First-principles data

Ti2Au3Zn3 [R3m] was studied in DFT-r2SCAN, where its elastic shear modulus equals 26.5 GPa, its Young's modulus E equals 74.7 GPa, its Poisson's ratio equals 0.41, its ρ equals 11.6 g cm⁻³, its K equals 142 GPa and its universal anisotropy equals 26.